Calculated properties

Q: What does vdW-DF-cx give for the point defect P_Te in ordered Mg0.5Cd0.5S0.75Te0.25 (P3m1) (substitution level 1/4) (remark: doubtful: it includes the strain energy of another functional's geometry)?
A: The substitutional energy is 0.82 eV.

Q: What does SevenNet-0 (machine-learned potential) give for the point defect Zr_Sc in NiRhScY (F-43m) (substitution level 1/8)?
A: The substitutional energy is 0.34 eV.

Q: What does PET-OMat-S (machine-learned potential) give for Cu substituting for Zr in 1T-ZrTe2 (P-3m1) (1 in 9) (remark: doubtful: it includes the strain energy of another functional's geometry)?
A: The substitutional energy is 3.72 eV.

Q: What does LDA give for Se substituting for P in Sc8P3S4O (R-3m) (1 in 6) (remark: doubtful: it includes the strain energy of another functional's geometry)?
A: The substitutional energy is -0.02 eV.